DFT results

| Crystal | Space group | System | Method | Remark | E_surf [J m-2] |
|---|---|---|---|---|---|
| orthorhombic VCo5(010) surface | Cmmm | 10.5 Å thin film | DFT (LDA) | doubtful: it includes the strain energy of another functional's geometry | 3.25 |
| monoclinic InAl3P3As(010) surface | Cm | 4.0 Å thin film | DFT-r2SCAN | - | 0.72 |
| TiRhCu | I4mm | (110) surface, 6.7 Å film | PET-OMat-S (machine-learned potential) | - | 1.69 |
| CsThS2F | P21/m | (100) surface, 7.9 Å film | DFT-HSE06 | - | 0.42 |
| monoclinic Sc2NO(110) surface | C2/c | 9.5 Å thin film | r²SCAN+rVV10 | - | 2.12 |
| rhombohedral SrPdF6(11-20) surface | R-3m | 3.6 Å thin film | DFT-HSE06 | - | 0.17 |
| tetragonal Ru4PdSi5(110) surface | P4/mmm | 4.1 Å thin film | r²SCAN+SOC | doubtful: it includes the strain energy of another functional's geometry | 1.53 |
| tetragonal PtCu(001) surface | I41/amd | 9.5 Å thin film | DFT-PBEsol | - | 2.14 |